Simulation summary

r2SCAN+rVV10//rev-vdW-DF2 run on reaction Si2H6* → 2 SiH3* on Si-terminated CoSi2(111) precovered with 2.7 Me-amd per nm², 1.49 nm² cell, Me-amd: N,N'-dimethylacetamidinate (remark: the same calculation in rev-vdW-DF2 missed its lab check on clean surfaces' barriers; the layer has a lower arrangement that the search missed; the layer rearranges into a lower form than its reference; no saddle, and the path may rise further) finished: peak energy of the proposed pathway relative to the adsorbed products at infinite separation = 2.87 eV